Simulation summary

Experimentally, CaF2 (Fm-3m) has a shear modulus of 43.1 GPa (273.1 K, Hill average of single-crystal constants) and a Young's modulus of 108 GPa (polycrystal). We ran r²SCAN on CaF2 (P42/mnm) and found that its shear modulus of elasticity is 23 GPa and its modulus of elasticity is 62 GPa.
When GaVO3 (R3c) is calculated with r²SCAN+U, the shear modulus of elasticity is 64 GPa and the modulus of elasticity is 175 GPa.
We ran r²SCAN on breathing pyrochlore CuInCr4S8 and found that its shear modulus of elasticity is 41 GPa and its modulus of elasticity is 107 GPa.
When Ca2Mg3CdNiS7 (R-3m) is calculated with r²SCAN, the shear modulus of elasticity is 46 GPa and the modulus of elasticity is 116 GPa.
We ran r²SCAN+rVV10 on CuAu-ordered InAlAs2 (P-4m2) and found that its shear modulus of elasticity is 35 GPa and its modulus of elasticity is 91 GPa.
We ran r²SCAN on Fe3Co2 (#166) and found that its shear modulus of elasticity is 124 GPa and its modulus of elasticity is 310 GPa.
We ran r²SCAN on ScIrH6 (#166) and found that its shear modulus of elasticity is 42 GPa and its modulus of elasticity is 109 GPa.
We ran r²SCAN on Fe11Co2Rh3 (#221) and found that its shear modulus of elasticity is 96 GPa and its modulus of elasticity is 249 GPa.